With r2SCAN meta-GGA, we obtain for the (010) surface plane of monoclinic InAlTe3 (No. 9) an E_surf of 0.27 J/m². Calculations on the (010) surface plane of orthorhombic Sc3SiS2 (No. 71) with r2SCAN meta-GGA yield an E_surf of 0.75 J/m². Calculations on the (110) surface of tetragonal CaTiO3 (I4/mcm) with r2SCAN meta-GGA yield an E_surf of 1.24 J/m². Calculations on the (001) surface of Ni3Bi2Se2 (C2/m) (no spin) with r²SCAN+rVV10 yield an E_surf of 0.41 J/m². With r2SCAN meta-GGA, we obtain for the (121) surface plane of CuInSnS4 thiospinel (No. 74) an E_surf of 0.47 J/m². With r2SCAN meta-GGA, we obtain for the (001) surface plane of orthorhombic Pd6Si (No. 63) an E_surf of 1.56 J/m². Calculations on the (110) surface plane of tetragonal Cs4TeO5 (No. 79) with r2SCAN meta-GGA yield an E_surf of 0.24 J/m². Calculations on the (0001) surface plane of rhombohedral Ba3CaO4 (No. 167) with r2SCAN meta-GGA (remark: perhaps lowered by a distortion) yield an E_surf of 0.41 J/m². Calculations on the (310) surface plane of cubic Pr12MgNi6 (No. 204) (spin-unpolarized) with r2SCAN meta-GGA yield an E_surf of 1.01 J/m². With r2SCAN meta-GGA, we obtain for the (001) surface of Sr2NiTaO6 (I4/m) an E_surf of 1.22 J/m². Calculations on the (02-21) surface of Sc3Fe7B2 (R-3m) with r2SCAN meta-GGA yield an E_surf of 2.34 J/m². With r2SCAN meta-GGA, we obtain for the (210) surface plane of cubic Rh3CdB (No. 221) an E_surf of 1.98 J/m². Calculations on the (10-11) surface plane of hexagonal Ti4AlBN2 (No. 194) with r2SCAN meta-GGA yield an E_surf of 2.05 J/m². Calculations on the (101) surface of Sc4CO (Imma) with r2SCAN meta-GGA yield an E_surf of 1.40 J/m². With r²SCAN+rVV10, we obtain for the (110) surface plane of tetragonal AgHg2InTe4 (No. 121) an E_surf of 0.33 J/m². With r2SCAN meta-GGA, we obtain for the (110) surface plane of cubic CdZn3Te4 (No. 215) an E_surf of 0.29 J/m². With r2SCAN meta-GGA, we obtain for the (101) surface plane of orthorhombic zirconium monogermanide (ZrGe) (No. 63) an E_surf of 1.19 J/m². Calculations on the (211) surface plane of cubic Rh2TaGa (No. 225) with r2SCAN meta-GGA yield an E_surf of 1.65 J/m². Calculations on the (0001) surface plane of hexagonal ReIr3 (No. 194) with r2SCAN meta-GGA yield an E_surf of 2.60 J/m². With r2SCAN meta-GGA, we obtain for the (11-22) surface plane of trigonal LaGaTeO6 (No. 149) an E_surf of 1.18 J/m². With r²SCAN+rVV10, we obtain for the (103) surface plane of tetragonal Ag2AlBSe4 (No. 82) an E_surf of 0.56 J/m². With r2SCAN meta-GGA, we obtain for the (100) surface plane of monoclinic NaLiZn3O4 (No. 8) (remark: may be polar) an E_surf of 0.95 J/m². Calculations on the (101) surface plane of orthorhombic Mg2Hg (No. 62) with r²SCAN+rVV10 yield an E_surf of 0.89 J/m². With r²SCAN+rVV10, we obtain for the (116) surface of Ga2BiAs (I-42d) an E_surf of 0.74 J/m². Calculations on the (011) surface of La2IrO6 (P21/c) with r2SCAN meta-GGA yield an E_surf of 0.71 J/m². With r²SCAN+rVV10, we obtain for the (01-15) surface of CsBeBr3 (R3m) an E_surf of 0.15 J/m². With r²SCAN+rVV10, we obtain for the (10-11) surface plane of hexagonal dihafnium sulfide (Hf2S) (No. 194) an E_surf of 2.16 J/m². With r2SCAN meta-GGA, we obtain for the (211) surface plane of spinel MgRh2O4 an E_surf of 2.02 J/m². Calculations on the (221) surface plane of cubic copper(I) tetracyanoborate (CuBC4N4) (No. 215) with r²SCAN+rVV10 (remark: perhaps lowered by a distortion) yield an E_surf of 0.44 J/m². With r2SCAN meta-GGA, we obtain for the (101) surface plane of tetragonal PuPd8 (No. 139) an E_surf of 1.63 J/m². Calculations on the (10-11) surface plane of rhombohedral AuBi3 (No. 166) with r²SCAN+rVV10 yield an E_surf of 0.64 J/m². Calculations on the (0001) surface plane of trigonal KIr2O6 (No. 162) with r2SCAN meta-GGA yield an E_surf of 0.32 J/m².